DFT results

We ran HSE06 on r2SCAN geometries on the O atom (of those within 4 Å) whose 1s level changes most at an O vacancy (charge +2) in amorphous InGaZnO_x (In/Ga/Zn molar ratio 1/3/6) (remark: such values missed their lab check; a learned potential made the glass; some sites aren't minima in HSE06; most sites include a lasting rearrangement of the glass) and found that its mean absolute ¹⁷O NQCC (C_Q) for the 3 sites with a first coordination shell of 1 Ga and 2 Zn is 4.49 MHz, its mean absolute ¹⁷O NQCC (C_Q) for the 6 sites with a first coordination shell of 1 Ga and 3 Zn is 2.60 MHz, its average of abs(C_Q) for oxygen-17 over the 4 sites where it is bound to 1 In, 1 Ga and 1 Zn is 4.88 MHz, its average of abs(C_Q) for oxygen-17 over the 7 sites where it is bound to 1 In, 1 Ga and 2 Zn is 2.71 MHz, its mean absolute ¹⁷O NQCC (C_Q) for the 3 sites with a first coordination shell of 1 In and 3 Zn is 2.21 MHz and its mean ¹⁷O abs(C_Q), 3 sites bonded to 4 Zn is 2.54 MHz.
When the O atom (of those within 4 Å) whose 1s level changes most at an O vacancy holding one H (charge -1; with two electrons trapped on metals) in amorphous InGaZnO_x (In/Ga/Zn molar ratio 1/2/1) is calculated with DFT-r2SCAN (remark: such values missed their lab check; a learned potential made the glass; some sites may ionize in a larger cell; some sites aren't minima in HSE06; some sites include a lasting rearrangement of the glass; most sites are probably less stable than at charge +1), the 28-site mean of the magnitude of C_Q = eQV_zz/h for O-17 is 4.27 MHz, the smallest absolute ¹⁷O NQCC (C_Q) of 28 oxygen sites is 1.15 MHz, the largest absolute ¹⁷O quadrupole coupling constant C_Q among 28 sites is 6.02 MHz, the spread (1 s.d.) in the absolute value of the nuclear quadrupole coupling constant C_Q of ¹⁷O among 28 sites is 1.18 MHz, the mean absolute ¹⁷O NQCC (C_Q) for the 5 sites with a first coordination shell of 2 Ga and 1 Zn is 4.90 MHz and the mean absolute ¹⁷O NQCC (C_Q) for the 5 sites with a first coordination shell of 1 In and 2 Ga is 5.16 MHz.
We ran LAK on r2SCAN geometries on a hydroxyl's O at interstitial H (charge -1; with two electrons trapped on metals) in gallium zinc oxide (amorphous, 1 Ga per 2 Zn) (remark: such values missed their lab check; a learned potential made the glass; some sites may ionize in a larger cell; some sites aren't minima in HSE06; most sites include a lasting rearrangement of the glass; most sites are probably less stable than at charge +1) and found that its 32-site mean of the magnitude of C_Q = eQV_zz/h for O-17 is 5.83 MHz, its smallest absolute ¹⁷O NQCC (C_Q) of 32 oxygen sites is 2.68 MHz, its largest absolute ¹⁷O quadrupole coupling constant C_Q among 32 sites is 7.16 MHz, its spread (1 s.d.) in the absolute value of the nuclear quadrupole coupling constant C_Q of ¹⁷O among 32 sites is 1.26 MHz, its mean ¹⁷O abs(C_Q), 3 sites bonded to 2 Ga is 6.24 MHz and its mean absolute ¹⁷O NQCC (C_Q) for the 5 sites with a first coordination shell of 1 Ga and 1 Zn is 6.39 MHz.
When the O atom (of those within 4 Å) whose 1s level changes most at an O vacancy (charge +2) in amorphous InGaZnO_x (In/Ga/Zn molar ratio 2/1/1) is calculated with DFT-r2SCAN (remark: such values missed their lab check; a learned potential made the glass; some sites aren't minima in HSE06; some sites include a lasting rearrangement of the glass), the 34-site mean of the magnitude of C_Q = eQV_zz/h for O-17 is 3.49 MHz, the smallest absolute ¹⁷O NQCC (C_Q) of 34 oxygen sites is 0.41 MHz, the largest absolute ¹⁷O quadrupole coupling constant C_Q among 34 sites is 6.45 MHz, the spread (1 s.d.) in the absolute value of the nuclear quadrupole coupling constant C_Q of ¹⁷O among 34 sites is 1.44 MHz, the mean absolute ¹⁷O NQCC (C_Q) for the 4 sites with a first coordination shell of 2 In and 1 Ga is 5.15 MHz and the average of abs(C_Q) for oxygen-17 over the 4 sites where it is bound to 2 In, 1 Ga and 1 Zn is 2.85 MHz.